Simulation summary

hydrogen silsesquioxane (H2Si2O3) (space group R-3, no. 148)
functional: r²SCAN+rVV10
ρ: 2.09 g/cm^3
E_hull (compound itself excluded from the hull): 35 meV per atom
atomisation energy per atom: 5.20 eV/atom
lab value: density = 1.88 g/cm³ (293 K)